## Si(001)-(2×1) reconstructed surface with no other adsorbates, reaction Br* + H* → HBr(g) (recombinative desorption) at facing atoms of two dimer rows (Si-Br and Ge-H), 2.36 nm² supercell
r2SCAN+rVV10 results
remark: this method missed its lab check on barriers; a state with two lone dangling bonds may have a lower, spin-polarized form; no saddle was found
barrier height ΔE‡: 2.37 eV

## pristine InAs(110), etch step *In + *AsH2 + HF(g) → *In-F + AsH3(g) (HF turning AsH2 into AsH3; once the site has reacted with 2 HF), 1.57 nm² surface cell
r2SCAN+rVV10 results
remark: not checked against measurements; a higher saddle may lie on the way; the saddle covers only a later part of the step
E(TS) − E(adsorbed reactants): 0.23 eV
transition state energy E_TS referenced to the free reactants: -0.43 eV
overall activation energy (maximum energy rise from any state to any later state, desorption included): 1.18 eV

## β-Si3N4(0001) surface with 6.0 NH2 and 6.0 NH groups per nm², etch step (*N)2(*NH)SiF + HF(g) → (*N)2SiF2···*NH2 (HF adding across the Si-N back bond (to *NH)), 1.50 nm² surface cell
RPBE//r2SCAN+rVV10 results
remark: r2SCAN+rVV10 missed its lab check on barriers
forward activation barrier starting from the adsorbed reactant: 1.59 eV
apparent activation barrier relative to the separated reactants: 1.20 eV
activation barrier in the reverse direction: 0.43 eV

## α-cristobalite SiO2(101) with a single-silanol density of 4.9 nm⁻², reaction Al-O-H* + AlMe3 → Al-O-AlMe2* + CH4 (next cycle's ligand exchange; following O-H* + AlMe3 → O-AlMe2* + CH4 and then O-AlMe2* + H2O → O-AlMe(OH)* + CH4 and then O-AlMe(OH)* + H2O → O-Al(OH)2* + CH4; the grafted Al is bonded to one O and one OH of the surface), 1.63 nm² supercell
HSE06-D3(BJ)//r2SCAN+rVV10 results
remark: r2SCAN+rVV10 missed its lab check on barriers; a barrierless path may exist; the reference surface relaxed to a lower form; the starting fragment isn't quite the equation's
E(TS) − E(adsorbed reactants): 0.46 eV
transition state energy E_TS referenced to the non-interacting reactants: -1.11 eV
reverse activation energy relative to the adsorbed products: 0.58 eV

## otherwise H-terminated Si(001)-(2×1), reaction P(SiH3)3(g) → P(SiH3)2* + SiH3* (dissociative adsorption) at neighbouring atoms of two dimers in one row (bare Si and bare Si), 2.36 nm² surface cell
RPBE//r2SCAN+rVV10 results
remark: r2SCAN+rVV10 missed its lab check on barriers; a lower path may exist
surface reaction barrier from the adsorbed reactant, E_act: 0.16 eV
relative energy of the transition state (zero = separated reactants): -0.22 eV
ΔE‡_rev: 1.51 eV

## monoclinic HfO2(-111) hydroxylated to 2.3 terminal OH/nm² and 2.3 bridging OH/nm², reaction O-H* + O-GaMe2* → (O)2GaMe* + CH4 (later ligand exchange; following O-H* + GaMe3 → O-GaMe2* + CH4; the grafted Ga is bonded to one O and one OH of the surface), 1.31 nm² supercell
RPBE//r2SCAN+rVV10 results
remark: r2SCAN+rVV10 missed its lab check on barriers
barrier height ΔE‡: 1.54 eV
reverse activation energy relative to the adsorbed products: 1.40 eV

## otherwise H-terminated Ge(001)-(2×1), reaction CH3* + H* → CH4(g) (recombinative desorption) at neighbouring atoms of two dimers in one row (Ge-CH3 and Sn-H), 2.56 nm² surface cell
HSE06-D3(BJ)//r2SCAN+rVV10 with a ωB97M-V cluster correction results
remark: r2SCAN+rVV10 missed its lab check on barriers
E_act: 2.68 eV
reverse activation energy from the adsorbed products: 1.84 eV

## hydroxylated anatase TiO2(001) with 4.7 terminal OH/nm², reaction O-TiBr3* + H2O → O-TiBr2(OH)* + HBr (co-reactant's ligand exchange; following O-H* + TiBr4 → O-TiBr3* + HBr; the grafted Ti is bonded to one O and one OH of the surface), 1.28 nm² surface cell
RPBE//r2SCAN+rVV10 results
remark: r2SCAN+rVV10 missed its lab check on barriers; the barrier may be largely the molecule's release from another site; the saddle covers only part of the step; the saddle may be that of another motion
ΔE‡ (largest minimum-to-saddle-point energy rise): 0.22 eV
relative energy of the transition state (zero = separated reactants): 0.26 eV
ΔE‡_rev (referenced to an intermediate): 0.11 eV
overall activation energy, largest rise from any state to a later one, with desorption included: 0.51 eV

## H/Ge(110) at a coverage of one H on every top-layer Ge atom, etch step (*Ge)(*GeH)Ge(OH)2 + HF(g) → (*Ge)GeF(OH)2 + *GeH2 (HF breaking the Ge-Ge chain bond; once the site has reacted with 1 H2O), 1.36 nm² surface cell
HSE06-D3(BJ)//r2SCAN+rVV10 with a ωB97M-V cluster correction results
remark: r2SCAN+rVV10 missed its lab check on barriers; a higher saddle may lie on the way
E(TS) − E(adsorbed reactants): 1.95 eV
transition state energy E_TS referenced to the free reactants: 1.39 eV
backward activation energy E_a,b: 1.17 eV

## YF3 (010) surface, ligand transfer F* + Sn(acac)2 → acac* + SnF(acac), which hands acac to a top Y atom (originally bonded to 8 F), 1.66 nm² surface cell
HSE06-D3(BJ)//r2SCAN+rVV10 results
remark: r2SCAN+rVV10 missed its lab check on barriers; a lower path may exist
E_a (relative to an intermediate): 0.43 eV
apparent activation barrier relative to the separated reactants: -1.02 eV
reverse activation energy from the adsorbed products: 0.49 eV

## a-Al2O3 surface, OH coverage 7.2 nm⁻², reaction O-H* + ZnEt2 → O-ZnEt* + C2H6 (first ligand exchange), 1.11 nm² surface cell
r2SCAN+rVV10 results
remark: this method missed its lab check on barriers; one patch of a glass that a learned potential made
surface reaction barrier from the adsorbed reactant, E_act: 0.39 eV
relative energy of the transition state (zero = separated reactants): -0.72 eV
reverse activation energy from the adsorbed products: 1.66 eV
overall activation energy, largest rise from any state to a later one, with desorption included: 0.39 eV

## bare bixbyite Y2O3(111), ligand transfer O* + COF2 → O-COF* + F*, which hands F to a top Y atom (originally bonded to 5 O), 1.94 nm² cell
ωB97M-V//r2SCAN+rVV10 results
remark: not checked against measurements; a higher saddle may lie on the way; the saddle covers only a later part of the step
forward activation barrier starting from the adsorbed reactant: 0.83 eV
apparent activation barrier relative to the separated reactants: -1.38 eV

## ZnSnO3 in the amorphous state, reaction Zn-O + NH3 → Zn-NH2 + H-O of one molecule with one Zn-O bond, via the lowest-energy TS located among the bonds studied
r2SCAN+rVV10 results
remark: barely checked against measurements; a learned potential made the glass; probably about 0.2 eV too low, to judge by coupled cluster on molecules; the search is unsure in glasses with a metal; a higher saddle may lie on the way
activation energy relative to the molecule's lowest-energy state next to the bond: 0.59 eV

## clean InN(000-1)-(2×2) surface with In adatoms, reaction H2(g) → H* + H* (dissociative adsorption; H goes to the N rest atom and H to the In adatom) at an adatom and the nearest rest atom (bare In and bare N), 1.30 nm² surface cell
r2SCAN+rVV10 results
remark: this method missed its lab check on barriers
surface reaction barrier from the adsorbed reactant, E_act: 0.24 eV
relative energy of the transition state (zero = separated reactants): 0.14 eV
ΔE‡_rev: 2.84 eV

## unpassivated clean GaAs(110) surface, reaction In(CH3)3(g) → In(CH3)2* + CH3* (dissociative adsorption; In(CH3)2 goes to the As atom and CH3 to the Ga atom) at two bonded surface atoms (bare Ga and bare As), 1.35 nm² surface cell
r2SCAN+rVV10 results
remark: this method missed its lab check on barriers; a lower path may exist; no saddle was found; the barrier from the intact adsorbed state is unknown
forward barrier from the beginning of the reaction path: 0.00 eV

## clean La2O3(0001) (hexagonal polymorph), etch step SOCl2(g) → Cl (on 2 La) + SOCl (on 1 La and 1 O), with the surface's La-O formed (SOCl2 breaking its S-Cl bond), 1.20 nm² surface cell
rev-vdW-DF2//r2SCAN+rVV10 results
remark: not checked against measurements; a barrierless path may exist; the path starts from an adduct; the saddle covers only a later part of the step
E(TS) − E(adsorbed reactants): 0.09 eV
transition state energy E_TS referenced to the free reactants: -0.76 eV

## In2O3 in the amorphous state, reaction In-O + NH3 → In-NH2 + H-O of one molecule with one In-O bond, one reaction site selected for a low transition state, bond length 2.21 Å, 5 O on the attacked In, 4 In on the leaving O, angles to that bond at O of 86°, 94° and 146°
PBE0-D3(BJ) on r2SCAN+rVV10 geometries results
remark: barely checked against measurements; a learned potential made the glass; other bonds change too; probably about 0.2 eV too low, to judge by coupled cluster on molecules; the search is unsure in glasses with a metal
activation energy relative to the molecule's lowest-energy state next to the bond: 0.28 eV

## adsorbate-free β-Ga2O3(010), reaction NH3 → NH2* + H* (dissociative adsorption), 1.37 nm² surface cell
HSE06-D3(BJ)//r2SCAN+rVV10 results
remark: r2SCAN+rVV10 missed its lab check on barriers
surface reaction barrier from the adsorbed reactant, E_act: 0.71 eV
relative energy of the transition state (zero = separated reactants): -1.25 eV
ΔE‡_rev: 1.29 eV

## α-AlF3(01-12) at its fivefold site, ligand transfer F* + BCl3 → Cl* + BFCl2, which hands Cl to a top Al atom (originally bonded to 5 F; already with 1 Cl in place of as many F), 1.92 nm² cell
HSE06-D3(BJ)//r2SCAN+rVV10 results
remark: r2SCAN+rVV10 missed its lab check on barriers; no saddle was found; other bonds change too; the ligand ends on another atom
forward activation barrier starting from the adsorbed reactant: 0.41 eV

## H-containing amorphous SiOCN (11 at.% H, simulated as Si40O40N18C10H14), reaction Si-N + H2S → Si-SH + H-N of one molecule with one Si-N bond, via the lowest-energy TS located among the bonds studied
PBE0-D3(BJ) on r2SCAN+rVV10 geometries results
remark: barely checked against measurements; the glass is a bond-switching model; probably about 0.2 eV too low, to judge by coupled cluster on molecules; the attacked bond doesn't fully break
activation energy relative to the molecule's lowest-energy state next to the bond: 0.65 eV

## bare Pt(111), reaction GaMe3 → GaMe2* + Me* (dissociative adsorption), 1.07 nm² cell
r2SCAN+rVV10 results
remark: this method missed its lab check on barriers; no saddle was found
forward barrier from the beginning of the reaction path: 0.00 eV

## H-covered AlN(0001)-2×2 with N adatoms, reaction Ga(C2H5)3(g) + H* → Ga(C2H5)2* + C2H6(g) (exchange with a surface group; the molecule's C atom bonds to the surface group's H atom, and the rest of the molecule stays on the surface) at a surface N adatom, 1.00 nm² cell
rev-vdW-DF2//r2SCAN+rVV10 results
remark: not checked against measurements; a higher saddle may lie on the way; a lower path may exist; the saddle covers only a later part of the step
forward barrier from the beginning of the reaction path: 1.32 eV
relative energy of the transition state (zero = separated reactants): -0.70 eV

## clean InP (111)A substrate with the (2×2) surface structure, reaction AsH2C(CH3)3(g) → AsHC(CH3)3* + H* (dissociative adsorption; AsHC(CH3)3 goes to the In atom and H to the P atom) at two bonded surface atoms (bare In and bare P), 1.80 nm² surface cell
rev-vdW-DF2//r2SCAN+rVV10 results
remark: r2SCAN+rVV10 missed its lab check on barriers
surface reaction barrier from the adsorbed reactant, E_act: 0.89 eV
relative energy of the transition state (zero = separated reactants): 0.30 eV
ΔE‡_rev: 1.09 eV

## GeO2 in the amorphous state, reaction Ge-O + CH3OH → Ge-OCH3 + H-O of one molecule with one Ge-O bond, one representative site, d(Ge–O) = 1.74 Å, ∠Ge–O–Ge = 126°, attacked Ge bound to 4 O, leaving O to 2 Ge
PBE0-D3(BJ) on r2SCAN+rVV10 geometries results
remark: barely checked against measurements; a learned potential made the glass; other bonds change too; probably about 0.2 eV too low, to judge by coupled cluster on molecules; the highest of 2 saddles; includes the molecule's move from another atom, where it may react more easily
activation energy relative to the molecule's lowest-energy state next to the bond: 1.49 eV